Computed values

At the DFT-r2SCAN level, Pd3Se2(10-11) surface (R32) (PdSe-terminated, with Pd beneath) shows a mean tensile surface stress (τ11 + τ22)/2 of 0.6 N/m. According to DFT-r2SCAN, the (011) surface of Nb3B4 (Immm) (ending in half a plane of Nb over Nb and B) has a mean tensile surface stress (τ11 + τ22)/2 of 3.5 N/m. At the r²SCAN+rVV10 level, Rb2CuBr2Cl2(110) surface (Cmce) (Cl-terminated, with Br beneath) shows a mean tensile surface stress (τ11 + τ22)/2 of 0.1 N/m. According to DFT-r2SCAN, the (110) surface of MnIr4 (I4/m) (ending in half a plane of Mn over Ir) has a mean tensile surface stress (τ11 + τ22)/2 of 2.3 N/m.